DFT results

(101)-oriented alpha-cristobalite SiO2 with a silanol number of 4.9 OH/nm2 (all single silanols), reaction O-Si(SiCl3)Cl2* + glycol → O-Si(SiCl3)Cl(OCH2CH2OH)* + HCl (co-reactant's ligand exchange; following O-H* + Si2Cl6 → O-Si(SiCl3)Cl2* + HCl; the grafted Si is bonded to one O of the surface; SiCl3 = trichlorosilyl), 1.63 nm² cell
functional: r²SCAN+rVV10
E_HOMO (slab, vs. vacuum, before reaction): -7.78 eV
E_LUMO − E_vac of the slab before reaction: -1.76 eV
change in the slab's outward dipole per supercell on going from the initial surface to the saddle point: 0.20 e Å
Hirshfeld charge at the TS geometry of the Si atom taking part in the reaction: 0.38 e